Crystal & Space group & System & Method & Electron affinity (EA) [eV] & measured \\
\hline
rhombohedral PbSb$_{2}$Te$_{4}$ & R$\bar{3}$m & 2D sheet, number of layers: 2 & HSE06 & 4.30 & - \\
triclinic As$_{2}$S$_{3}$ & P$\bar{1}$ & 2D sheet, number of layers: 2 & PBE+D3(BJ) & 3.57 & - \\
monoclinic SiO$_{2}$(100) surface & P2$_{1}$ & t$_{film}$ = 8.7 Å & HSE06@PBE & 2.59 & SiO2 (amorphous): electron affinity 0.9 eV (300 K, approximate) \\
HfZr3O8 & Immm & (010) surface, 10.4 Å film & B3LYP & 3.78 & - \\